Simulation summary

Q: What does r²SCAN+rVV10 with PBEsol's Born charges and ε∞ give for a rutile TiO2 supercell (16 formula units) with 1 La substituting for Ti and 1 Cl for O (T = 0 K, single domain, strain fixed at the zero-stress geometry, most favorable configuration found, SG Cm, ideal rutile cell axes, a ≤ b) (remark: this method missed its lab check; the rutile cell can't hold a distortion that may lower it; functionals disagree on whether it's polar; the cell is polar, so this may be a frozen ferroelectric's response; its symmetry isn't settled; undoped rutile TiO2 comes out much too soft)?
A: The relative permittivity εr in the b direction from the D–E chord between ±1 MV/cm is 101, the field-induced polarization at 1 MV/cm along the b axis, for the stiffer field polarity is 8.81 μC/cm², the ESD at 1 MV/cm along b (stiffer bias polarity) is 3.58 J/cm³, the induced polarisation along the b axis at 1 MV/cm (softer polarity) is 8.98 μC/cm² and the energy-storage density W at E = 1 MV/cm (E ∥ b, softer polarity) is 3.74 J/cm³.

Task: estimate the r²SCAN ΔSCF on HSE06 geometries result for an O atom (bonded to 3 Al at 1.75 to 1.86 Å; 2.6 Å from the defect's centre; 4.9 Å into the amorphous Al2O3 from the interface) at an O vacancy with added H (charge +3; 4.7 Å into the amorphous Al2O3 from the interface) in a stack of all-amorphous Al2O3-on-In3GaZn2O8 stack (remark: atoms' shifts narrowly missed their lab check; one small model of the interface; includes a wider rearrangement of the stack; atoms move off their sites; the passivant doesn't stay bonded at the defect).
Answer: O 1s core-level shift relative to the same atom in the defect-free structure 2.13 eV